With r2SCAN+rVV10 with HSE06 band edges, we obtain for I4/mmm Ca4Bi2O(001) on Fd-3m Ge(111) a valence band offset E$_v$(Ca$_4$Bi$_2$O) − E$_v$(Ge) of -0.476 eV and a conduction band offset E$_c$(Ca$_4$Bi$_2$O) − E$_c$(Ge) of -0.224 eV.